DFT results

When hexagonal BaIn(BO3)F2 (P6_3/m, No. 176) is calculated with r2SCAN, the electron DOS effective mass is 0.52 m_e, the NC (300 K) is 9.3e+18 cm⁻³, the energy separation between the two lowest conduction bands is 0.86 eV, the valence-band hole effective mass is 5.7 m_e, the hole DOS mass mdh is 18 m_e and the NV (300 K) is 1.9e+21 cm⁻³.
When triclinic potassium silver niobium bromide (KAg2NbBr8) (P-1, No. 2) is calculated with r2SCAN+rVV10, the electron DOS effective mass is 0.80 m_e, the NC (300 K) is 1.8e+19 cm⁻³, the energy separation between the two lowest conduction bands is 0.23 eV, the valence-band hole effective mass is 2.5 m_e, the hole DOS mass mdh is 2.8 m_e and the NV (300 K) is 1.2e+20 cm⁻³.
We ran r2SCAN+rVV10 on tetragonal ordered TlI0.2Br0.8 (I4/mmm, No. 139) and found that its electron DOS effective mass is 0.88 m_e, its NC (300 K) is 2.1e+19 cm⁻³, its energy separation between the two lowest conduction bands is 0.10 eV, its valence-band hole effective mass is 0.39 m_e, its hole DOS mass mdh is 1.2 m_e and its NV (300 K) is 3.2e+19 cm⁻³.
When MgMnGaO4 (P4122) is calculated with r2SCAN+U, the electron DOS effective mass is 7.7 m_e, the NC (300 K) is 5.3e+20 cm⁻³, the CB1–CB2 separation within the CBM spin channel is 0.00 eV, the valence-band hole effective mass is 47 m_e, the hole DOS mass mdh is 34 m_e and the NV (300 K) is 5e+21 cm⁻³.
When monoclinic CsYGeS4 (P2_1/m, No. 11) is calculated with r2SCAN+rVV10, the electron DOS effective mass is 2.0 m_e, the NC (300 K) is 6.9e+19 cm⁻³, the energy separation between the two lowest conduction bands is 0.33 eV, the valence-band hole effective mass is 1.2 m_e, the hole DOS mass mdh is 3.3 m_e and the NV (300 K) is 1.5e+20 cm⁻³.
When rhombohedral Cs2Sn(IO3)6 (R-3, No. 148) is calculated with r2SCAN, the electron DOS effective mass is 1.3 m_e, the NC (300 K) is 3.7e+19 cm⁻³, the energy separation between the two lowest conduction bands is 0.19 eV, the valence-band hole effective mass is 9.3 m_e, the hole DOS mass mdh is 13 m_e and the NV (300 K) is 1.1e+21 cm⁻³.
We ran r2SCAN+U on monoclinic CoAsO2Cl (P2_1/m, No. 11) and found that its electron DOS effective mass is 21 m_e, its NC (300 K) is 2.4e+21 cm⁻³, its CB1–CB2 separation within the CBM spin channel is 0.00 eV, its valence-band hole effective mass is 2.0 m_e, its hole DOS mass mdh is 3.1 m_e and its NV (300 K) is 1.4e+20 cm⁻³.
We ran r2SCAN+rVV10 on Cd2P2Se6 (R-3) and found that its electron DOS effective mass is 0.28 m_e, its NC (300 K) is 3.7e+18 cm⁻³, its energy separation between the two lowest conduction bands is 0.80 eV, its valence-band hole effective mass is 0.92 m_e, its hole DOS mass mdh is 3.9 m_e and its NV (300 K) is 1.9e+20 cm⁻³.
We ran r2SCAN on Cu2ZnSnS4 (I-42m) and found that its electron DOS effective mass is 0.11 m_e, its NC (300 K) is 9.8e+17 cm⁻³, its energy separation between the two lowest conduction bands is 1.68 eV, its valence-band hole effective mass is 0.77 m_e, its hole DOS mass mdh is 1.6 m_e and its NV (300 K) is 5e+19 cm⁻³.
When monoclinic AgBSe2 (Cc, No. 9) is calculated with r2SCAN, the electron DOS effective mass is 1.4 m_e, the NC (300 K) is 4.2e+19 cm⁻³, the energy separation between the two lowest conduction bands is 1.50 eV, the valence-band hole effective mass is 0.88 m_e, the hole DOS mass mdh is 0.95 m_e and the NV (300 K) is 2.3e+19 cm⁻³.
When orthorhombic europium lutetium oxide (EuLu2O4) (Pnma, No. 62) is calculated with r2SCAN, the electron DOS effective mass is 0.89 m_e, the NC (300 K) is 2.1e+19 cm⁻³, the CB1–CB2 separation within the CBM spin channel is 0.46 eV, the valence-band hole effective mass is 22 m_e, the hole DOS mass mdh is 20 m_e and the NV (300 K) is 2.2e+21 cm⁻³.
When orthorhombic SrSi6N8 (Imm2, No. 44) is calculated with r2SCAN, the electron DOS effective mass is 2.1 m_e, the NC (300 K) is 7.6e+19 cm⁻³, the energy separation between the two lowest conduction bands is 1.21 eV, the valence-band hole effective mass is 1.7 m_e, the hole DOS mass mdh is 3.7 m_e and the NV (300 K) is 1.8e+20 cm⁻³.
We ran r2SCAN+rVV10 on C18H18N8Pd (P-1) and found that its electron DOS effective mass is 4.0 m_e, its NC (300 K) is 2e+20 cm⁻³, its energy separation between the two lowest conduction bands is 0.26 eV, its valence-band hole effective mass is 11 m_e, its hole DOS mass mdh is 8.3 m_e and its NV (300 K) is 6e+20 cm⁻³.
When rhombohedral Ra3(AsO4)2 (R-3m, No. 166) is calculated with r2SCAN, the electron DOS effective mass is 0.35 m_e, the NC (300 K) is 5.2e+18 cm⁻³, the energy separation between the two lowest conduction bands is 1.19 eV, the valence-band hole effective mass is 5.8 m_e, the hole DOS mass mdh is 8.9 m_e and the NV (300 K) is 6.6e+20 cm⁻³.
When francisite-type YCu3O2(SeO3)2Cl is calculated with r2SCAN, the electron DOS effective mass is 2.9 m_e, the NC (300 K) is 1.2e+20 cm⁻³, the CB1–CB2 separation within the CBM spin channel is 0.00 eV, the separation between the spin-up and spin-down conduction band minima is 1.63 eV, the valence-band hole effective mass is 2.1 m_e and the hole DOS mass mdh is 1.7 m_e.
When orthorhombic Mn2O(PO4) (Pnma, No. 62) is calculated with r2SCAN+U, the electron DOS effective mass is 4.7 m_e, the NC (300 K) is 2.6e+20 cm⁻³, the CB1–CB2 separation within the CBM spin channel is 0.01 eV, the valence-band hole effective mass is 3.3 m_e, the hole DOS mass mdh is 3.2 m_e and the NV (300 K) is 1.4e+20 cm⁻³.
When cubic Sr4SiAs4 (P-43n, No. 218) is calculated with r2SCAN+rVV10, the electron DOS effective mass is 2.3 m_e, the NC (300 K) is 8.9e+19 cm⁻³, the energy separation between the two lowest conduction bands is 0.00 eV, the valence-band hole effective mass is 1.3 m_e, the hole DOS mass mdh is 2.6 m_e and the NV (300 K) is 1e+20 cm⁻³.
We ran r2SCAN+U+rVV10 on tetragonal thallium molybdenum bromide (Tl2MoBr6) (I4/m, No. 87) and found that its electron DOS effective mass is 1.7 m_e, its NC (300 K) is 5.3e+19 cm⁻³, its CB1–CB2 separation within the CBM spin channel is 1.48 eV, its valence-band hole effective mass is 1.6 m_e, its hole DOS mass mdh is 2.4 m_e and its NV (300 K) is 9.6e+19 cm⁻³.
We ran r2SCAN+rVV10 on Cs4As2S5 (Cm) and found that its electron DOS effective mass is 2.0 m_e, its NC (300 K) is 7e+19 cm⁻³, its energy separation between the two lowest conduction bands is 0.18 eV, its valence-band hole effective mass is 6.6 m_e, its hole DOS mass mdh is 7.1 m_e and its NV (300 K) is 4.8e+20 cm⁻³.
We ran r2SCAN on monoclinic BaZn2(AsO4)2 (P2_1/c, No. 14) and found that its electron DOS effective mass is 0.45 m_e, its NC (300 K) is 7.5e+18 cm⁻³, its energy separation between the two lowest conduction bands is 1.44 eV, its valence-band hole effective mass is 31 m_e, its hole DOS mass mdh is 13 m_e and its NV (300 K) is 1.2e+21 cm⁻³.
We ran r2SCAN+U+rVV10 on rhombohedral sodium molybdenum chloride (Na2MoCl6) (R-3, No. 148) and found that its electron DOS effective mass is 1.5 m_e, its NC (300 K) is 4.5e+19 cm⁻³, its CB1–CB2 separation within the CBM spin channel is 2.72 eV, its separation between the spin-up and spin-down conduction band minima is 1.26 eV, its valence-band hole effective mass is 3.7 m_e and its hole DOS mass mdh is 6.1 m_e.
When triclinic (XeF2)(N2O4) (P-1, No. 2) is calculated with r2SCAN+rVV10, the electron DOS effective mass is 2.1 m_e, the NC (300 K) is 7.8e+19 cm⁻³, the energy separation between the two lowest conduction bands is 0.52 eV, the valence-band hole effective mass is 2.1 m_e, the hole DOS mass mdh is 2.6 m_e and the NV (300 K) is 1.1e+20 cm⁻³.
We ran r2SCAN on NaPtNpO6 (P-31c) and found that its electron DOS effective mass is 23 m_e, its NC (300 K) is 2.8e+21 cm⁻³, its energy separation between the two lowest conduction bands is 0.00 eV, its valence-band hole effective mass is 3.4 m_e, its hole DOS mass mdh is 8.2 m_e and its NV (300 K) is 5.9e+20 cm⁻³.
When triclinic C16H11AgN4O3 (P-1, No. 2) is calculated with r2SCAN+rVV10, the electron DOS effective mass is 6.7 m_e, the NC (300 K) is 4.3e+20 cm⁻³, the energy separation between the two lowest conduction bands is 0.18 eV, the valence-band hole effective mass is 45 m_e, the hole DOS mass mdh is 14 m_e and the NV (300 K) is 1.3e+21 cm⁻³.
When C7H8ClNO2 (P21/c) is calculated with r2SCAN+rVV10, the electron DOS effective mass is 3.0 m_e, the NC (300 K) is 1.3e+20 cm⁻³, the energy separation between the two lowest conduction bands is 0.00 eV, the valence-band hole effective mass is 8.4 m_e, the hole DOS mass mdh is 9.3 m_e and the NV (300 K) is 7.1e+20 cm⁻³.
When mottramite (lead copper vanadate hydroxide) is calculated with r2SCAN, the electron DOS effective mass is 10 m_e, the NC (300 K) is 8.5e+20 cm⁻³, the CB1–CB2 separation within the CBM spin channel is 0.00 eV, the valence-band hole effective mass is 5.9 m_e, the hole DOS mass mdh is 5.3 m_e and the NV (300 K) is 3.1e+20 cm⁻³.
When orthorhombic La3NS3 (Pnma, No. 62) is calculated with r2SCAN, the electron DOS effective mass is 0.64 m_e, the NC (300 K) is 1.3e+19 cm⁻³, the energy separation between the two lowest conduction bands is 0.38 eV, the valence-band hole effective mass is 2.5 m_e, the hole DOS mass mdh is 4.7 m_e and the NV (300 K) is 2.6e+20 cm⁻³.
We ran r2SCAN on NaAcOSe (P4/nmm) and found that its electron DOS effective mass is 0.27 m_e, its NC (300 K) is 3.6e+18 cm⁻³, its energy separation between the two lowest conduction bands is 0.18 eV, its valence-band hole effective mass is 1.1 m_e, its hole DOS mass mdh is 3.5 m_e and its NV (300 K) is 1.7e+20 cm⁻³.
When triclinic Tl3MnSb2S6 (P-1, No. 2) is calculated with r2SCAN, the electron DOS effective mass is 1.9 m_e, the NC (300 K) is 6.7e+19 cm⁻³, the CB1–CB2 separation within the CBM spin channel is 0.98 eV, the valence-band hole effective mass is 0.83 m_e, the hole DOS mass mdh is 1.6 m_e and the NV (300 K) is 5e+19 cm⁻³.
We ran r2SCAN+U on RbSrUBr6 (P-31c) and found that its electron DOS effective mass is 10 m_e, its NC (300 K) is 8.2e+20 cm⁻³, its CB1–CB2 separation within the CBM spin channel is 0.00 eV, its separation between the spin-up and spin-down conduction band minima is 0.36 eV, its hole DOS mass mdh is 30 m_e and its NV (300 K) is 4.2e+21 cm⁻³.
When monoclinic rubidium cadmium neptunium oxide (Rb2CdNp3O12) (C2/c, No. 15) is calculated with r2SCAN, the electron DOS effective mass is 26 m_e, the NC (300 K) is 3.3e+21 cm⁻³, the CB1–CB2 separation within the CBM spin channel is 0.00 eV, the separation between the spin-up and spin-down conduction band minima is 0.01 eV, the hole DOS mass mdh is 23 m_e and the NV (300 K) is 2.7e+21 cm⁻³.
We ran r2SCAN+rVV10 on monoclinic C7H13NO2S2 (P2_1, No. 4) and found that its electron DOS effective mass is 7.0 m_e, its NC (300 K) is 4.7e+20 cm⁻³, its energy separation between the two lowest conduction bands is 0.00 eV, its valence-band hole effective mass is 4.2 m_e, its hole DOS mass mdh is 5.6 m_e and its NV (300 K) is 3.4e+20 cm⁻³.